Simulation summary

Task: estimate the r2SCAN+rVV10 result for NaCaSbTe3 (Cm).
Answer: computed E_gap 1.11 eV